We ran RPBE on r2SCAN geometries on vacancy-mediated Fe diffusion in hexagonal niobium diboride [P6/mmm] (on the Nb sublattice, in a pair with one Nb vacancy) (remark: not checked against measurements; an upper bound; activation energies built on it missed their lab check) and found that its Em in the (001) plane is 4.55 eV, its Em (3D), upper bound is 6.29 eV and its energy of the highest solute–vacancy exchange transition state above the lowest-energy solute–vacancy pair is 1.36 eV.
We ran RPBE on diffusion of the pair of substitutional P and a vacancy on Si sites along the (112)[1-10] symmetric tilt grain boundary in C11b WSi2 (remark: not checked against measurements) and found that its Em along [1-10] is 2.30 eV, its Em along [11-1] is 2.56 eV, its minimum migration barrier over directions, relative to the bulk value is 1.41 eV and its migration barrier in the easiest direction minus the bulk's, plus the segregation energy is -0.39 eV.
We ran RPBE on diffusion of the interstitial H along the Σ3 (112)[1-10] symmetric tilt grain boundary in fluorite CoSi2 (remark: not checked against measurements) and found that its Em along [1-10] is 0.36 eV, its Em along [11-1] is 0.69 eV, its minimum migration barrier over directions, relative to the bulk value is 0.15 eV and its migration barrier in the easiest direction minus the bulk's, plus the segregation energy is -0.29 eV.
We ran DFT (PBEsol) on diffusion of B-site Zr via B vacancies in cubic boron arsenide [F-43m] (path: the lowest for long-range travel, charge -2) (remark: not checked against measurements) and found that its diffusion barrier is 2.38 eV.
When diffusion of the pair of substitutional As and a vacancy on Si sites along the Σ3 (112)[1-10] symmetric tilt grain boundary in diamond-cubic Si (with charge 0) is calculated with DD-PBE0 (remark: not checked against measurements), the Em along [1-10] is 1.90 eV, the Em along [11-1] is 2.13 eV, the minimum migration barrier over directions, relative to the bulk value is 0.79 eV and the migration barrier in the easiest direction minus the bulk's, plus the segregation energy is 0.04 eV.
When Ir migration by the vacancy mechanism in Os [P63/mmc] (on Os's site, paired with a vacancy of Os) is calculated with optB86b-vdW on r2SCAN geometries (remark: not checked against measurements), the Em in the (001) plane is 3.11 eV, the Em (3D), upper bound is 3.27 eV, the energy of the highest solute–vacancy exchange transition state above the lowest-energy solute–vacancy pair is 2.89 eV and the binding energy of the solute–vacancy pair (positive values mean binding) is 0.18 eV.
When vacancy-mediated Sc diffusion in cubic molybdenum [Im-3m] (on the Mo sublattice, in a pair with one Mo vacancy) is calculated with DFT (r2SCAN) (remark: not checked against measurements), the migration energy for three-dimensional diffusion is 1.41 eV, the energy of the highest solute–vacancy exchange transition state above the lowest-energy solute–vacancy pair is 0.73 eV and the binding energy of the solute–vacancy pair (positive values mean binding) is 0.10 eV.
When vacancy-mediated Cd diffusion in cubic zirconium carbide [Fm-3m] (on the C sublattice, in a pair with one C vacancy) is calculated with PBEsol on r2SCAN geometries (remark: not checked against measurements; activation energies built on it missed their lab check), the migration energy for three-dimensional diffusion is 3.27 eV and the energy of the highest solute–vacancy exchange transition state above the lowest-energy solute–vacancy pair is 2.15 eV.
We ran optB86b-vdW on r2SCAN geometries on vacancy-mediated Re diffusion in cubic IrAl [Pm-3m] (on the Al sublattice, in a pair with one Al vacancy) (remark: not checked against measurements; an upper bound; activation energies built on it missed their lab check) and found that its migration energy for three-dimensional diffusion is 2.42 eV and its energy of the highest solute–vacancy exchange transition state above the lowest-energy solute–vacancy pair is 1.77 eV.
When diffusion of interstitial Na in cubic tungsten mononitride [Pm-3m] is calculated with DFT (r2SCAN) (remark: not checked against measurements), the migration energy for three-dimensional diffusion is 6.84 eV and the solution energy at the highest saddle point, relative to bulk Na is 7.58 eV.
When diffusion of the pair of substitutional Si and a vacancy on Al sites in bulk L12 Al3Sc is calculated with DFT (r2SCAN) (remark: not checked against measurements), the migration barrier Em is 1.17 eV.
When Rh migration by the interstitial mechanism in TaN [P-62m] is calculated with optB86b-vdW on r2SCAN geometries (remark: not checked against measurements), the Em along [001] is 2.52 eV, the Em (3D), upper bound is 3.24 eV, the energy of the true interstitial relative to the lowest-energy configuration, in which it occupies a host site is 0.84 eV and the interstitial migration energy Em along a path that never takes a substitutional site is 1.67 eV.
When Na migration by the vacancy mechanism in Ti2CN [I41/amd] (an ordered alloy, on Ti's site, paired with a vacancy of Ti) is calculated with optB86b-vdW on r2SCAN geometries (remark: not checked against measurements; activation energies built on it missed their lab check), the migration energy for three-dimensional diffusion is 4.17 eV and the energy of the highest solute–vacancy exchange transition state above the lowest-energy solute–vacancy pair is 3.11 eV.
When diffusion of interstitial vanadium in orthorhombic titanium disilicide [Cmcm] (b > c > a) is calculated with PBEsol on r2SCAN geometries (remark: not checked against measurements), the Em along [100] is 2.23 eV, the Em in the (010) plane is 2.36 eV, the Em (3D), upper bound is 3.24 eV and the solution energy at the highest saddle point, relative to bulk V is 5.09 eV.
When Pd migration by the vacancy mechanism in Nb4N3 [I4/mmm] (on Nb's site, paired with a vacancy of Nb) is calculated with PBEsol on r2SCAN geometries (remark: not checked against measurements; activation energies built on it missed their lab check), the Em in the (001) plane is 3.42 eV, the Em (3D), upper bound is 3.90 eV and the energy of the highest solute–vacancy exchange transition state above the lowest-energy solute–vacancy pair is 1.62 eV.
When diffusion of O-site F via O vacancies in monoclinic zirconia [P2_1/c] (path: the lowest for long-range travel within one plane, charge +1) is calculated with DD-r2SCAN (remark: not checked against measurements), the diffusion barrier is 2.70 eV.
We ran RPBE on r2SCAN geometries on vacancy-mediated La diffusion in cubic ruthenium monosilicide [Pm-3m] (on the Ru sublattice, in a pair with one Ru vacancy) (remark: not checked against measurements; an upper bound; activation energies built on it missed their lab check) and found that its migration energy for three-dimensional diffusion is 2.97 eV and its energy of the highest solute–vacancy exchange transition state above the lowest-energy solute–vacancy pair is 0.52 eV.
When diffusion of interstitial Sn in orthorhombic rhodium silicide [Pnma] (b is the shortest and c the longest lattice vector) is calculated with RPBE on r2SCAN geometries (remark: not checked against measurements), the Em along [010] is 2.20 eV, the Em in the (100) plane is 2.32 eV, the migration energy for three-dimensional diffusion is 2.36 eV and the solution energy at the highest saddle point, relative to bulk Sn is 5.43 eV.
We ran PBEsol on r2SCAN geometries on vacancy-mediated W diffusion in cubic gold [Fm-3m] (on the Au sublattice, in a pair with one Au vacancy) (remark: not checked against measurements) and found that its migration energy for three-dimensional diffusion is 1.89 eV, its energy of the highest solute–vacancy exchange transition state above the lowest-energy solute–vacancy pair is 1.89 eV and its binding energy of the solute–vacancy pair (positive values mean binding) is 0.06 eV.
When diffusion of interstitial Zn in hexagonal niobium disilicide [P6_222] is calculated with DFT (r2SCAN) (remark: not checked against measurements), the Em along [100] is 0.79 eV, the migration energy for three-dimensional diffusion is 1.18 eV and the solution energy at the highest saddle point, relative to bulk Zn is 4.03 eV.
When diffusion of interstitial Ti in hexagonal niobium nitride [P-6m2] is calculated with PBEsol on r2SCAN geometries (remark: not checked against measurements; a lower path may be missing), the Em along [001] is 1.43 eV, the Em (3D), upper bound is 1.78 eV and the solution energy at the highest saddle point, relative to bulk Ti is 10.94 eV.
We ran DFT (r2SCAN) on Sb migration by the vacancy mechanism in RhAl [Pm-3m] (starting from Sb on Rh's site and a vacancy of Rh, whose lowest pair has Sb moved to Al's site) (remark: not checked against measurements; an upper bound; activation energies built on it missed their lab check) and found that its migration energy for three-dimensional diffusion is 3.53 eV and its energy of the highest solute–vacancy exchange transition state above the lowest-energy solute–vacancy pair is 0.86 eV.
When In migration by the vacancy mechanism in zinc-blende ZnS [F-43m] (path: the lowest for long-range travel, on Zn's site, paired with a vacancy of Zn, charge -1) is calculated with hybrid DFT (HSE06) (remark: not checked against measurements), the diffusion barrier is 1.40 eV.
When diffusion of the Ru vacancy along the coincidence interface of RuAl(110) with Ti-terminated TiN(111) (13:21 surface unit cells, twist angle 11.3°, in-plane strain in TiN of 1.7% and -1.2%) is calculated with DFT (PBEsol) (remark: the same calculation in r2SCAN missed its lab check; an idealized interface), the Em along [001] is 2.47 eV, the Em along [1-10] is 2.42 eV, the minimum migration barrier over directions, relative to the bulk value is 0.23 eV and the migration barrier in the easiest direction minus the bulk's, plus the segregation energy is -0.15 eV.
We ran DFT (PBEsol) on Sn migration by the vacancy mechanism in Ni [Fm-3m] (path: the lowest for long-range travel, on Ni's site, paired with a vacancy of Ni) and found that its diffusion barrier is 1.35 eV.
We ran optB86b-vdW on r2SCAN geometries on Mn migration by the interstitial mechanism in TaB2 [P6/mmm] (remark: not checked against measurements) and found that its Em in the (001) plane is 2.52 eV, its migration energy for three-dimensional diffusion is 3.13 eV, its solution energy at the highest saddle point, relative to bulk Mn is 7.52 eV, its energy of the true interstitial relative to the lowest-energy configuration, in which it occupies a host site is 2.35 eV and its interstitial migration energy Em along a path that never takes a substitutional site is 0.17 eV.
We ran optB86b-vdW on r2SCAN geometries on Re migration by the interstitial mechanism in W2C [P-31m] (remark: not checked against measurements) and found that its Em in the (001) plane is 0.53 eV, its migration energy for three-dimensional diffusion is 1.56 eV and its solution energy at the highest saddle point, relative to bulk Re is 6.52 eV.
When Sn migration by the vacancy mechanism in 3C-SiC [F-43m] (path: the lowest for long-range travel, on Si's site, paired with a vacancy of Si, charge +1) is calculated with DD-r2SCAN (remark: not checked against measurements), the diffusion barrier is 7.56 eV, the activation volume for migration (positive when the barrier increases with pressure) is 13.0 Å3, the minimum ∂Em/∂ε_biax over orientations, (001) plane, tensile strain positive is -472 meV/%, the biaxial strain sensitivity of the activation energy for migration, (001) plane, tension positive, signed maximum over orientations is 17 meV/%, the minimum strain derivative of the migration barrier over orientations, uniaxial stress along [110] (tensile strain positive) is -262 meV/% and the maximum strain derivative of the migration barrier over orientations, uniaxial stress along [110] (tensile strain positive) is 15 meV/%.
We ran optB86b-vdW on r2SCAN geometries on vacancy-mediated Hf diffusion in hexagonal molybdenum monocarbide [P-6m2] (on the Mo sublattice, in a pair with one Mo vacancy) (remark: not checked against measurements; activation energies built on it missed their lab check) and found that its Em in the (001) plane is 3.08 eV, its Em (3D), upper bound is 3.16 eV and its energy of the highest solute–vacancy exchange transition state above the lowest-energy solute–vacancy pair is 1.77 eV.
When vacancy-mediated Bi diffusion in cubic ruthenium aluminide [Pm-3m] (on the Ru sublattice, in a pair with one Ru vacancy) is calculated with RPBE on r2SCAN geometries (remark: not checked against measurements; an upper bound; activation energies built on it missed their lab check), the migration energy for three-dimensional diffusion is 2.29 eV and the energy of the highest solute–vacancy exchange transition state above the lowest-energy solute–vacancy pair is 1.64 eV.
We ran RPBE on diffusion of Nb-site Mg via Nb vacancies in cubic niobium [Im-3m] (path: the lowest for long-range travel) and found that its diffusion barrier is 0.57 eV.
When diffusion of interstitial Ti in hexagonal zirconium diboride [P6/mmm] is calculated with PBEsol on r2SCAN geometries (remark: not checked against measurements; a lower path may be missing), the Em in the (001) plane is 0.70 eV and the migration energy for three-dimensional diffusion is 0.79 eV.